Simulation summary

Compound; Case; Theory; Remark; Length of the new Si-Cl bond in the product [Å]
Si(100)-(2×1), with one Cl on each dimer atom; "etch step (*Ge)2SiCl2 + Cl(g) → (*Ge)SiCl3 + *Ge• (Cl• breaking the Si-Ge back bond, from the Si side; once the site has reacted with 1 Cl2; Ge in place of two of the site's Si neighbours), 1.18 nm² cell"; r²SCAN+rVV10; "includes the strain of a crowded layer; the path was followed in a higher electronic state"; 2.04